Compound; Space group; Method; Result
As3 La1 Zn3; Ama2; r2SCAN; "hole effective mass along b 0.23 m_e; m*_h,∥c 0.54 m_e; a-axis hole mass m_h,a 1.9 m_e"
Br1 Cl1 Nb1 S2; P1̄; r²SCAN+rVV10; "hole eff. mass (5° from c) 1.1 m_e; hole effective mass at 24° from the normal to the bc plane 4.2 m_e; effective hole mass 16° away from the [110] direction 14 m_e"
F5 Mg1 Mn1; P2₁/c; r²SCAN+U; "hole eff. mass (3° from c) 14 m_e; hole effective mass along b 16 m_e"
NbIrSe4; Pmn21; r²SCAN+rVV10; "a-axis hole mass m_h,a 1.0 m_e; m*_h,∥c 1.2 m_e; hole effective mass along b 7.9 m_e"
Cl3 H9 N3 Sc1; P1̄; r²SCAN+rVV10; "effective hole mass 17° away from the [011̄] direction 2.7 m_e; effective hole mass 6° away from the [11̄1̄] direction 8.7 m_e; effective hole mass 27° away from the [110] direction 25 m_e"
Cd1 Cl6 Mn1 Sn1; P3̄1c; r²SCAN+U+rVV10; "basal-plane hole effective mass 1.3 m_e; m*_h,∥c 0.83 m_e"
Ag1 K1 O8 Re2; C2/m; r2SCAN; hole effective mass along b 4.3 m_e
Lu2 O5 Se2 Ti2; I4/mmm; r2SCAN; "basal-plane hole effective mass 0.52 m_e; m*_h,∥c 10 m_e"